Simulation summary

We ran LAK on SnSi4C [P3m1] (at a (0001) biaxial strain of -1.6%, indices referred to the ordered structure's axes) and found that its average DOS within approximately ±0.4 eV of the Fermi level is 0.222 states/eV per atom.

We ran LAK on ordered NbMoGe1.5Si2.5 [Amm2] and found that its average DOS within approximately ±0.4 eV of the Fermi level is 0.277 states/eV per atom.

When a neutral Mo-on-Se antisite (next to 1 Nb and 2 W) in NbW2MoSe8 [Pmm2] (24-atom cell) is calculated with rev-vdW-DF2 (remark: doubtful: the average over energy may be far from the value at the Fermi level itself, and can even change the other way), the average DOS within approximately ±0.4 eV of the Fermi level is 0.179 states/eV per atom.

When Sn replacing As in BaCu2PAs [I4mm] (on 1 of 5 sublattice sites) is calculated with DFT-PBEsol, the average DOS within approximately ±0.4 eV of the Fermi level is 0.422 states/eV per atom.